Task: estimate the r²SCAN result for an O atom (bonded to 1 Ga and 2 Zn at 1.83 to 2.00 Å) in amorphous InGaZnO4 of low density (5.53 g/cm³) (defect-free, quenched sample 7) (remark: such values missed their lab check; a learned potential made the glass).
Answer: NQCC C_Q for ¹⁷O -3.67 MHz and asymmetry parameter η of the electric field gradient tensor 0.66

Q: What does HSE06 give for interstitial O2 in amorphous In-Ga-O (In:Ga = 1:2) (void-adjacent site where it sits as triplet O2 in charge state 0, neither O bonded to a metal, EF at the CBM, relative to O2 gas) (remark: a learned potential made the glass; not checked against measurements, and a related check on crystals missed; without dispersion; one site in one model)?
A: The defect formation energy, q = 0 is 1.70 eV, the defect formation energy, q = -1 is 0.58 eV and the defect formation energy, q = -2 is -0.20 eV.

Task: estimate the r²SCAN result for an extra O atom in amorphous W4N (mean over cells, at the highest saddle of the easiest endless path) (remark: a learned potential made the glass).
Answer: distance from O to the nearest host atom 1.95 Å and coordination number of O 3.7

Q: What does PBEsol give for Ga:Hf0.5Zr0.5O2 in the antipolar Pbca phase, 6.25 cation% Ga, with compensating V_O on 1.56% of O sites (coherent with the (001) plane of the polar phase at +1% biaxial strain, in its own most stable orientation, one SQS supercell (Hf15Zr15Ga2O63)) (remark: not checked against measurements)?
A: The ΔE relative to the polar Pca2_1 film is -3.7 meV per formula unit.

Q: What does LAK on r2SCAN geometries give for a Zn atom (bonded to 3 O; to 4 O without the defect; 3.14 Å from the defect) at interstitial H (charge -1; as a hydroxyl; nearest metals In at 2.7 Å, In at 2.8 Å, In at 2.9 Å, In at 3.0 Å and Zn at 3.1 Å) in amorphous In-Ga-Zn oxide (In:Ga:Zn = 3:1:1) (remark: such values missed their lab check; a learned potential made the glass; metals trap two of the electrons, and in HSE06 such forms are almost never as stable as charge +1; includes a lasting rearrangement of the glass)?
A: The ⁶⁷Zn quadrupolar coupling constant C_Q is 28.3 MHz.

Task: estimate the transition-state theory on rev-vdW-DF2//r2SCAN+rVV10 (no better than guessing on published processes) result for the initial uptake of tetrakis(dimethylamido)hafnium after the inhibitor (dimethylamino)trimethylsilane (100 Pa; a full layer wherever it stays) on bare W(110) versus bare amorphous Al2O3 (P_prec = 10 Pa) (remark: this method missed its lab check on sticking probabilities; first steps on ideal surfaces, not a film's selectivity; one patch of a glass that a learned potential made; the limits are for a further step that takes 1 s or no time; this approach missed its lab check on selectivity; uptake on W(110) may be too high; uptake on bare Al2O3 may be too high).
Answer: lower limit of log10 of the uptake rate on W(110) over that on bare Al2O3 (150 °C) -2.4, lower limit of log10 of the uptake rate on W(110) over that on bare Al2O3 (250 °C) -2.4, lower limit of log10 of the uptake rate on W(110) over that on bare Al2O3 (350 °C) -2.4, upper limit of log10 of the uptake rate on W(110) over that on bare Al2O3 (150 °C) 0.1, upper limit of log10 of the uptake rate on W(110) over that on bare Al2O3 (250 °C) 2.2 and upper limit of log10 of the uptake rate on W(110) over that on bare Al2O3 (350 °C) 3.6

Q: What does transition-state theory on PBEsol with r2SCAN+rVV10's prefactor give for a single Mo adatom on one layer of pseudomorphic Ir on Ru(0001) (remark: not checked against measurements; the added element's arrangement is assumed)?
A: The single-path hopping rate in the most favourable direction at 25 °C is 160 s⁻¹, the single-path hopping rate in the most favourable direction at 100 °C is 19000 s⁻¹, the single-path hopping rate in the most favourable direction at 250 °C is 4.6e+06 s⁻¹ and the single-path hopping rate in the most favourable direction at 400 °C is 9.7e+07 s⁻¹.

Q: What does r2SCAN + T-matrix and Boltzmann transport give for Li on Hf's site in monoclinic HfO2 [P21/c] (charge -3, no free-carrier scattering, 1e20 defects/cm³, averaged over directions) (remark: this method missed its lab check on dopants that give free carriers; the defect's scattering is probably a little low; the host's anharmonic force constants fit less well than usual; rough, as an atom is too loosely held to be harmonic)?
A: The κL (300 K, defect IFC perturbation only) is 8.25 W/m·K.